First-principles data

According to HSE06, the Mg(Ga)–Zn(Ga) pair in zinc-blende GaP (F-43m) (charge -1, spin 1/2, about Cs symmetry, nucleus: P with 3 Ga at 2.33 to 2.35 Å and 1 Mg at 2.48 Å, 4.05 Å from the atom with the most spin) (remark: probably depends on the cell's size; the isotropic part lacks core polarization) has an isotropic component of the phosphorus-31 hyperfine tensor of 26.2 MHz and a b(³¹P) (A∥ = a + 2b) of 21.5 MHz.